DFT results

Task: estimate the DFT-r2SCAN result for YCu3Ga4O12 (C2/m).
Answer: volume per atom 12 A^3/atom

Task: estimate the r2SCAN+rVV10 result for AcRu2As2 (I4/mmm).
Answer: elastic shear modulus 56.9 GPa and Young modulus 147 GPa

Q: What does DFT-r2SCAN give for Cu2GaBS4 (I-42m)?
A: The magnetic moment per atom is 0.0 Bohr magnetons per atom.

Q: What does r2SCAN+U give for Ca2VTcO6 (P21/c)?
A: The site magnetic moment (max.) is 1.47 μB, the magnetization is 0.00 T and the FM stabilisation energy against the most favourable competing order is -115 meV per magnetic atom.

Task: estimate the DFT-PBE result for K2HfCl6 (potassium hexachlorohafnate) (P4/mnc).
Answer: volume per atom 31 A^3/atom

Task: estimate the r2SCAN+U result for double perovskite Ca2FeMoO6.
Answer: volumetric mass density 4.66 g/cc and energy above the lowest-energy combination of other phases 15 meV/atom

Task: estimate the DFT-r2SCAN result for Sr2ThHfO6 (P21/c).
Answer: volumetric mass density 7.41 g/cc, energy above the lowest-energy combination of other phases 64 meV/atom and cohesive energy E_c 6.91 eV per atom

Task: estimate the DFT-PBE result for MgGa2SiN4 (Cmc21).
Answer: heat of formation -0.8 eV per atom

Task: estimate the DFT-PBE result for MgCuAlAs2 (P3m1).
Answer: volumetric mass density 4.62 g/cc, energy above the lowest-energy combination of other phases 87 meV/atom, cohesive energy E_c 3.20 eV per atom and Fermi-level density of states 0.14 per eV per atom

Task: estimate the r2SCAN+U result for ScCrVO7 (P1).
Answer: volumetric mass density 2.95 g/cc and energy above the lowest-energy combination of other phases 15 meV/atom

Task: estimate the r2SCAN+rVV10 with independent particles and HSE06's gap, where absorption reaches 1 per μm result for HfSe2S (P21/m) (gap: HSE06, wavelength: 589, thickness: 500) (remark: by direct transitions alone, 0.51 eV above the indirect gap).
Answer: photon energy at which the absorption coefficient reaches 1 μm⁻¹ 1.58 eV

Task: estimate the r2SCAN+rVV10 result for PbHgO2 (R-3m).
Answer: volumetric mass density 9.00 g/cc, energy above the lowest-energy combination of other phases 90 meV/atom and cohesive energy E_c 3.12 eV per atom

Task: estimate the DFT-HSE06 result for KAg2SbS4 (I-42m).
Answer: E_g^HSE06 1.27 eV

Task: estimate the DFT-HSE06 result for LiAlTe2 (Pna21).
Answer: calculated lowest direct bandgap 3.29 eV

Task: estimate the DFT-r2SCAN result for Ba2ZrSi2O8 (P4bm).
Answer: volumetric mass density 4.60 g/cc, energy above the lowest-energy combination of other phases 25 meV/atom and cohesive energy E_c 6.55 eV per atom

Q: What does DD-r2SCANH give for Na2S2O7 (sodium pyrosulfate) (C2)?
A: The DD-r²SCANH E_g(min. direct) − E_g(fundamental) is 0.21 eV.

Task: estimate the DFT-r2SCAN result for NaTlSn2 (P4/mmm).
Answer: volumetric mass density 7.18 g/cc, cohesive energy E_c 2.48 eV per atom and Fermi-level density of states 0.51 per eV per atom

Q: What does optB86b-vdW give for Na4PdS3 (Immm)?
A: The magnetic moment per atom is 0.0 Bohr magnetons per atom.

Q: What does r2SCAN+rVV10 give for Mg4Bi3 (I-43d)?
A: The magnetic moment per atom is 0.0 Bohr magnetons per atom.

Q: What does DFT-r2SCAN give for Li2SiF6 (lithium hexafluorosilicate) (P42/m)?
A: The volumetric mass density is 2.60 g/cc, the energy above the lowest-energy combination of other phases is 52 meV/atom and the cohesive energy E_c is 4.79 eV per atom.
As measured, Li2SiF6 (trigonal, P321) has a density of 2.914 g/cm³ (X-ray density).

Q: What does DFT-PBE give for V3Fe3B2C (P-62m)?
A: The volumetric mass density is 6.97 g/cc, the energy above the lowest-energy combination of other phases is 59 meV/atom, the cohesive energy E_c is 6.14 eV per atom and the Fermi-level density of states is 0.60 per eV per atom.

Q: What does DFT-r2SCAN give for LaTiSe3 (Cmcm)?
A: The site magnetic moment (max.) is 0.73 μB, the magnetization is 0.00 T and the FM stabilisation energy against the most favourable competing order is -10 meV per magnetic atom.

Task: estimate the r2SCAN+rVV10 result for K2Mo5O15 (P21/m).
Answer: incompressibility 68 GPa

Q: What does DFT-r2SCAN give for Y4Zn2Bi3 (P63/mmc)?
A: The volume per atom is 28 A^3/atom.